| crystal | space group | case | theory | result |
|---|---|---|---|---|
| CsK3Cl4 | Cmmm | +3% biaxial strain in the (010) plane | PET-OMAD-S (machine-learned potential) | strain energy E_s 7.008 meV per atom; average in-plane normal stress (+ tensile, − compressive) 1.031 GPa |
| monoclinic ordered In0.75Ga0.25Se0.75S0.25 | Cm | +1% [001] uniaxial strain | DFT-LDA | strain energy E_s 0.562 meV per atom; uniaxial stress (tension positive) 0.676 GPa |